Calculated properties

GGA-PBEsol run on Nb5GaSb2 in I4/mcm finished: average linear CTE at 300 K from full quasi-harmonic PBEsol calculations = 8.3 10⁻⁶/K, fraction of the positive contribution to thermal expansion canceled by modes with negative Grüneisen parameters at 300 K (PBEsol) = 0.0 %